When a Cl–Si defect pair (Cl_{O}–Si_{Zr}) in monoclinic ZrO₂ (P2₁/c) (charge +1, at a 3-fold site of O, C1 symmetry) is calculated with PBEsol at r2SCAN's lattice, the interatomic distance d_Si–O from the defect Si, averaged over 2 adjacent O atoms is 1.749 Å.